DFT results

crystal & symmetry & method & formation energy [eV/atom] \\
\hline
Na1 O6 Ta1 W1 & C2/c & HSE06 hybrid DFT & -2.46 \\